Crystal, System, Theory, Remark, avg. energy of the Hf d level in the CB (vs. VBM) [eV], Lower edge of the resonant Hf d level in the CB with respect to the VBM [eV], Upper edge of the Hf d level in the conduction band relative to the VBM [eV], Occupied fraction of the conduction-band hafnium d level [%], Fraction of the conduction-band Hf d level localized on Hf [%]
SnO2 (P42/mnm) with Hf on 4.17% of the Sn sites (1.1×10²¹ cm⁻³), "periodic array of neutral dopants, at the undoped r2SCAN lattice, no spin-orbit coupling", LAK on r²SCAN geometries, not checked against measurements, 5.24, 5.05, 5.54, 0.0, 40
ZnO (space group P6_3mc) doped with 8.8×10²⁰ cm⁻³ of Hf replacing 2.08% of the Zn atoms, "periodically doped with neutral impurities, r2SCAN cell parameters from before doping, excluding SOC", TASK on r²SCAN geometries, not checked against measurements, 5.46, 5.37, 5.66, 0.0, 68
ZnO (P63mc) with Hf on 1.39% of the Zn sites (5.9×10²⁰ cm⁻³), "periodic array of neutral dopants, at the undoped r2SCAN lattice, no spin-orbit coupling", LAK on r²SCAN geometries, not checked against measurements, 4.92, 4.81, 5.02, 0.0, 62